Simulation summary

Compound  Symmetry  System  Theory  Wavenumber of the lowest-lying optical phonon at the Brillouin zone centre (negative if imaginary) [1/cm]
SnGeO2  P4/nmm, #129  +1.5% biaxial strain in the (001) plane  r²SCAN+rVV10  -75.69
Mn2NiGaN  P4/mmm  -  DFT-LDA  99.60
IrNi2Si6  P-3m1, #164  -  SevenNet-0 (machine-learned potential)  24.09
HfNb5N6  P-6m2, #187  -  PET-MAD-S 1.6 (machine-learned potential)  76.77
Ga3AlAs4  Cm  +1% biaxial strain in the (001) plane  MACE-MPA-0 (machine-learned potential)  60.44
Zr3Hf  Pm-3m  -  DFT (PBE)  98.56
CdSnCuO3  Pmm2  -  MACE-MPA-0 (machine-learned potential)  29.48
CdZnSe2  P3m1, #156  -  Stillinger-Weber (force field)  73.71